Computed values

| Compound | Space group | Method | Result | experimental value |
|---|---|---|---|---|
| Ni2Rh | Immm, orthorhombic | r2SCAN | D_calc 10.31 g/cc; E_compound − E_competing phases 6 meV atom⁻¹; cohesive energy per atom 4.89 eV per atom | - |
| Zr2TiN3 | Immm, orthorhombic | r2SCAN | D_calc 6.68 g/cc; E_compound − E_competing phases 63 meV atom⁻¹; cohesive energy per atom 6.96 eV per atom; total density of states (TDOS) at E_F 0.38 per eV per atom | - |
| Ba2Hf7O16 | R-3, rhombohedral | r2SCAN | D_calc 9.14 g/cc; E_compound − E_competing phases 46 meV atom⁻¹; cohesive energy per atom 7.46 eV per atom | - |
| orthorhombic dicalcium silicide | - | r2SCAN+rVV10 | D_calc 2.20 g/cc; E_compound − E_competing phases -44 meV atom⁻¹; cohesive energy per atom 3.64 eV per atom | density 2.12 g/cm³ (X-ray) |
| Cd2ZnS3 | Imm2, orthorhombic | r2SCAN | D_calc 4.60 g/cc; E_compound − E_competing phases 12 meV atom⁻¹; cohesive energy per atom 2.92 eV per atom | - |
| Na3AlP2 | Ibam, orthorhombic | r2SCAN | D_calc 1.96 g/cc; E_compound − E_competing phases -67 meV atom⁻¹; cohesive energy per atom 2.92 eV per atom | density 1.94 g/cm³ (orthorhombic, X-ray density) |
| HfPd5 | Cmmm, orthorhombic | r2SCAN | D_calc 12.65 g/cc; E_compound − E_competing phases -16 meV atom⁻¹; cohesive energy per atom 5.13 eV per atom; total density of states (TDOS) at E_F 0.29 per eV per atom | - |
| Fe5Nb(PO4)6 | R3, rhombohedral | r2SCAN+U | D_calc 3.52 g/cc; E_compound − E_competing phases 26 meV atom⁻¹ | - |
| YRh4Ge2 | Pnma, orthorhombic | r2SCAN | D_calc 9.86 g/cc; E_compound − E_competing phases -10 meV atom⁻¹; cohesive energy per atom 5.60 eV per atom; total density of states (TDOS) at E_F 0.37 per eV per atom | - |
| Ta3Cu | P4/mmm, tetragonal | r2SCAN | D_calc 15.28 g/cc; E_compound − E_competing phases 92 meV atom⁻¹; cohesive energy per atom 6.86 eV per atom; total density of states (TDOS) at E_F 0.88 per eV per atom | - |
| Zr6N5 | C2/m, monoclinic | r2SCAN | D_calc 7.06 g/cc; E_compound − E_competing phases 0 meV atom⁻¹; cohesive energy per atom 7.08 eV per atom; total density of states (TDOS) at E_F 0.38 per eV per atom | - |
| antiperovskite Mg3AsN | Pm-3m | r2SCAN | D_calc 3.60 g/cc; E_compound − E_competing phases -32 meV atom⁻¹ | - |
| ordered In0.75Al0.25Sb | P-43m, cubic | r2SCAN+rVV10 | D_calc 5.47 g/cc; E_compound − E_competing phases 202 meV atom⁻¹; cohesive energy per atom 2.85 eV per atom; total density of states (TDOS) at E_F 0.16 per eV per atom | - |
| Al2GeS | I-42d, tetragonal | r2SCAN | D_calc 3.01 g/cc; E_compound − E_competing phases 41 meV atom⁻¹; cohesive energy per atom 4.01 eV per atom | - |
| Be2TeSe | P-4m2 | r2SCAN+rVV10 | D_calc 4.74 g/cc; E_compound − E_competing phases 42 meV atom⁻¹; cohesive energy per atom 3.91 eV per atom | - |
| Ru2CuAl3 | P-3m1, trigonal | r2SCAN | D_calc 7.35 g/cc; E_compound − E_competing phases 53 meV atom⁻¹; cohesive energy per atom 5.16 eV per atom; total density of states (TDOS) at E_F 0.43 per eV per atom | - |
| Zr3As | P42/n, tetragonal | r2SCAN | D_calc 6.97 g/cc; E_compound − E_competing phases -48 meV atom⁻¹; cohesive energy per atom 5.82 eV per atom; total density of states (TDOS) at E_F 0.68 per eV per atom | - |
| VNiSi | Pnma, orthorhombic | r2SCAN | D_calc 6.25 g/cc; E_compound − E_competing phases -51 meV atom⁻¹; cohesive energy per atom 5.28 eV per atom; total density of states (TDOS) at E_F 0.24 per eV per atom | - |
| RuSn | P213 | r2SCAN | D_calc 10.65 g/cc; E_compound − E_competing phases 89 meV atom⁻¹; cohesive energy per atom 4.81 eV per atom | - |
| Sc4Rh7Ge6 | Im-3m | r2SCAN | D_calc 8.28 g/cc; E_compound − E_competing phases -63 meV atom⁻¹; cohesive energy per atom 5.53 eV per atom; total density of states (TDOS) at E_F 0.44 per eV per atom | density 8.269 g/cm³ (U4Re7Si6 type, 293 K) |
| EuYSi4N7 | P63mc | r2SCAN | D_calc 4.89 g/cc; E_compound − E_competing phases 6 meV atom⁻¹; cohesive energy per atom 5.96 eV per atom | - |
| Pr3Ni4Si4 | Immm | r2SCAN | D_calc 6.47 g/cc; E_compound − E_competing phases 0 meV atom⁻¹; total density of states (TDOS) at E_F 0.73 per eV per atom | - |
| Ag2MgGeO4 | I-4, tetragonal | r2SCAN | D_calc 5.69 g/cc; E_compound − E_competing phases 44 meV atom⁻¹; cohesive energy per atom 4.30 eV per atom | - |
| GeSeS | I212121 | r2SCAN | D_calc 3.87 g/cc; E_compound − E_competing phases 10 meV atom⁻¹; cohesive energy per atom 3.47 eV per atom | GeSeS (α): density 4 g/cm³ |
| Ta4W | I4/m, tetragonal | PBEsol | D_calc 17.50 g/cc; E_compound − E_competing phases 0 meV atom⁻¹; total density of states (TDOS) at E_F 1.05 per eV per atom | - |
| BaTeSe2 | Pm | r2SCAN | D_calc 5.46 g/cc; E_compound − E_competing phases 28 meV atom⁻¹; cohesive energy per atom 3.55 eV per atom; total density of states (TDOS) at E_F 0.05 per eV per atom | - |
| cesium lithium chromate | P21/c, monoclinic | r2SCAN | D_calc 3.47 g/cc; E_compound − E_competing phases -15 meV atom⁻¹; cohesive energy per atom 4.61 eV per atom | - |
| wurtzite gallium phosphide | P63mc, hexagonal | r2SCAN | D_calc 4.13 g/cc; E_compound − E_competing phases 10 meV atom⁻¹; cohesive energy per atom 3.63 eV per atom | GaP (zincblende, F-43m): density 4.14 g/cm³ (300 K), cohesive energy 174 kcal/mol |
| Na6Ca3U2O12 | C2, monoclinic | r2SCAN | D_calc 4.72 g/cc; E_compound − E_competing phases 37 meV atom⁻¹; cohesive energy per atom 5.29 eV per atom | - |
| La2Mn2Co15 | R-3m, rhombohedral | r2SCAN | D_calc 8.27 g/cc; E_compound − E_competing phases 41 meV atom⁻¹; cohesive energy per atom 4.49 eV per atom; total density of states (TDOS) at E_F 0.58 per eV per atom | - |
| UNiAs2 | P4/nmm, tetragonal | r2SCAN | D_calc 10.14 g/cc; E_compound − E_competing phases 20 meV atom⁻¹; cohesive energy per atom 4.73 eV per atom; total density of states (TDOS) at E_F 0.58 per eV per atom | - |
| Ni4SnGeO8 | Immm | r2SCAN+U | D_calc 6.12 g/cc; E_compound − E_competing phases 109 meV atom⁻¹ | - |